BiGeTe3 [P-31m, #162] was studied in r²SCAN+rVV10, where its bulk modulus equals 24 GPa. HfBe2 [P6/mmm] was studied in DFT (r2SCAN), where its bulk modulus equals 131 GPa. Within r²SCAN+rVV10, AgCuGa2Se2Te2 [C2, #5] is found to have a bulk modulus of 59 GPa. Within r²SCAN+U, Mg2NaO12Pb2V3 [I4_1/acd, #142] is found to have a bulk modulus of 100 GPa.